{"compound": "Na5TiCl8 (sodium titanium chloride)", "space_group": "Cmmm, no. 65", "method": "r2SCAN+U+rVV10 shifted to the HSE06 gap", "refractive index at 589 nm (along a)": 1.67, "refractive index at 589 nm (along b)": 1.65, "refractive index at 589 nm (along c)": 1.68}
{"compound": "Li5IrO5 (lithium iridium oxide)", "space_group": "C2/m, no. 12", "method": "r²SCAN", "states at Fermi level with spin-orbit coupling [per eV per atom]": 0.11, "cohesive energy with spin-orbit coupling [eV/atom]": 4.32}
{"compound": "C2 Hf4 P1 S1", "space_group": "P-6m2, no. 187", "method": "r²SCAN", "reflectance (450 nm) [%]": 38, "reflectance (550 nm) [%]": 42, "reflectance (633 nm) [%]": 52, "reflectance (650 nm) [%]": 53}
{"compound": "RhPtAuIn", "space_group": "F-43m", "method": "r²SCAN", "nearest neighbours (Pt–Au) [Å]": 2.78, "nearest neighbours (Rh–Au) [Å]": 2.78, "nearest neighbours (Rh–In) [Å]": 2.78}
{"compound": "Ca2BiF (calcium bismuth fluoride)", "space_group": "P4/nmm, no. 129", "method": "r2SCAN shifted to the HSE06 gap with spin–orbit coupling", "calculated onset above band gap [eV]": 0.59, "onset of direct absorption at 10 per μm [eV]": 2.65, "direct absorption at 589 nm [per μm]": 5.3, "efficiency of an ideal solar cell 0.5 μm thick by direct absorption [%]": 17.1}
{"compound": "La(OH)Br2", "space_group": "P21/m", "method": "r2SCAN+rVV10 shifted to the HSE06 gap", "refractive index at 589 nm (at 23° from c)": 1.97, "refractive index at 589 nm (at 47° from a)": 1.99, "refractive index at 589 nm (along b)": 2.00}
{"compound": "C3H14N2O11S2U", "space_group": "P2/c", "method": "r2SCAN+rVV10 shifted to the HSE06 gap", "onset of direct absorption at 1 per μm [eV]": 4.45, "calculated onset above band gap [eV]": 0.05, "onset of direct absorption at 10 per μm [eV]": 4.63, "direct absorption at 589 nm [per μm]": 0.00, "efficiency of an ideal solar cell 0.5 μm thick by direct absorption [%]": 0.0}
{"compound": "Sr3V5O12", "space_group": "I41/acd", "method": "HSE06", "sizes of the largest moments within atomic spheres (V) [μB]": 1.57}
{"compound": "Bi2Ti2O7", "space_group": "C2/m", "method": "r²SCAN", "formation energy [eV per atom]": -2.39}
{"compound": "As1 N1 V3", "space_group": "Cmcm, no. 63", "method": "r²SCAN", "unscreened plasma energy of free electrons [eV]": 3.06, "least unscreened plasma energy over polarisations [eV]": 2.91, "lowest plasmon [eV]": 20.84, "sunlight absorbed by an opaque piece [%]": 42, "daylight through a 10 nm film [%]": 20, "width of hyperbolic range [eV]": 0.00}
{"compound": "ScZrNi4Al2", "space_group": "P-6m2", "method": "r²SCAN", "shear modulus [GPa]": 53.4, "Young's modulus [GPa]": 143, "Poisson ratio": 0.33, "density [g/cm³]": 6.12, "hydrostatic bulk modulus [GPa]": 142, "universal anisotropy index": 0.02}
{"compound": "SrPdSn", "space_group": "P-62m", "method": "r²SCAN", "plasma frequency [eV]": 3.83, "rms Fermi velocity [×10⁵ m/s]": 5.97, "resistivity times mean free path [×10⁻¹⁶ Ω m²]": 21.4, "lowest plasma frequency [eV]": 3.42, "highest plasma frequency [eV]": 4.02, "resistivity times mean free path along best axis [×10⁻¹⁶ Ω m²]": 20.6}